Computed values

HSE06 run on Y4AgSeS2 (P2/m), neutral Se antisite on the S site (Se_S) (site 1 of 2), 32-atom cell finished: D(E) averaged from about 0.4 eV below to about 0.4 eV above EF = 0.449 states/eV per atom
HSE06 run on TaNbW4 intermetallic (P-3m1), Ti substituting for Ta (Ti_Ta), 1 in 6 finished: substitution energy E_sub = 0.2 eV
HSE06 run on Mg2Sc2MnS6 (C2/m), (110) surface, 5.2 Å film finished: average nearest-neighbor distance ⟨dNN⟩ = 2.431 Å, vertical distance between the film's topmost and bottommost nuclei = 4.705 Å, smallest interatomic separation = 2.366 Å
HSE06 run on Ga2S2Te, Bi substituting for Te (Bi_Te) in a sheet, 1 in 12 finished: D(E) averaged from about 0.4 eV below to about 0.4 eV above EF = 0.163 states/eV per atom
vdW-DF3-opt1 run on SiCN2 (Pmn21) finished: electron band mass = 0.63 m₀
HSE06 run on Ni2CuIn2 intermetallic (P-3m1), (10-10) facet, 14.3 Å film finished: calculated energy band gap = 0.0 eV
HSE06 run on MgSc2Zn intermetallic (P4mm), neutral Mg vacancy defect (Vac_Mg), 32-atom cell, from the pure elements (remark: doubtful: it includes the strain energy of another functional's geometry) finished: defect formation energy = 1.8 eV
LDA run on rubidium silver platinum fluoride RbAgPtF6 (P312), neutral interstitial Ag (Ag_i), 27-atom cell (remark: doubtful: it relaxed to a cell whose proportions differ from the given one's by over 8%) finished: cell spin magnetic moment = 0.339 μ_B, highest spin magnetic moment among all atomic sites = 0.059 μ_B
r²SCAN run on SrIn2SnO6, (11-20) film, about 11 Å thick (on the ordered crystal's own axes), with Se for the outermost O finished: EA = 4.5 eV
GAM run on Rb3K2CuAs2 (R-3m) finished: elastic stiffness coefficient c44 = 4.07 GPa, maximum zone-centre phonon frequency ω_max of the modelled cell = 207.1 cm-1, Poisson's ratio (Hill) = 0.299, isotropic aggregate VP = 2.652 km/s, polycrystalline transverse sound velocity = 1.419 km/s, Debye temperature derived from elastic moduli = 142.7 K
r²SCAN+SOC run on La2Zn2In3 intermetallic (P21/m), neutral La vacancy defect (Vac_La) (12-fold site), 28-atom cell finished: D(E) averaged from about 0.4 eV below to about 0.4 eV above EF = 0.553 states/eV per atom
r²SCAN run on L12 NbRh3 finished: D(E) averaged from about 0.4 eV below to about 0.4 eV above EF = 0.587 states/eV per atom
PBEsol run on magnesium mercury sulfide MgHg2S3 (Imm2), (010) facet, 18.4 Å film finished: ionization potential (IP) = 6.0 eV
HSE06+D3 run on TiSn3S3Se5 (Pm), sheet, 1 layer finished: cleavage energy = 0.2 J m⁻²
LDA run on Ag3SeF2 (Immm) finished: volume per atom = 16 Å³/atom
r²SCAN+rVV10 run on UCo3 intermetallic (C2/m), Ni substituting for Co (Ni_Co) (site 1 of 3), 1 in 27 finished: D(E) averaged from about 0.4 eV below to about 0.4 eV above EF = 1.417 states/eV per atom
HSE06 run on tin antimonide SnSb3 (Pmm2) (remark: doubtful: the cell may not be fully relaxed) finished: D(E) averaged from about 0.4 eV below to about 0.4 eV above EF = 0.415 states/eV per atom
PBEsol run on Ta5Ru intermetallic, thin (010)-oriented layer, about 14 Å thick ({110} on the underlying cubic axes), with Hf for the outermost Ta finished: D(E) averaged from about 0.2 eV below to about 0.2 eV above EF = 1.196 states/eV per atom
PET-OMat-S (machine-learned potential) run on Sr4SiGe3 (Pmm2), As substituting for Ge (As_Ge) (site 3 of 3), 1 in 12 finished: substitution energy E_sub = -0.4 eV
PBEsol run on Ta4CuGa intermetallic (P4/mcc), W substituting for Ta (W_Ta), 1 in 16 finished: substitution energy E_sub = 0.5 eV
SCAN+rVV10 run on tungsten molybdenum sulfide WMoS4 (Cm), Nb substituting for Mo (Nb_Mo) (site 1 of 2), 1 in 6 (remark: doubtful) finished: cell spin magnetic moment = 0.119 μ_B, highest spin magnetic moment among all atomic sites = 0.030 μ_B
PET-MAD-S 1.6 (machine-learned potential) run on Ti2CSb (P63/mmc) finished: lowest ω_opt(Γ) (< 0 if imaginary) = 69.27 cm-1
PBEsol run on Li2BeSiSe4 (I-4) finished: elastic stiffness coefficient c13 = 37.93 GPa, elastic stiffness coefficient c33 = 53.25 GPa, elastic stiffness coefficient c44 = 31.47 GPa, Poisson's ratio (Hill) = 0.303
LDA run on Hg2As3Br (C2/c) finished: calculated Eg (direct) = 1.001 eV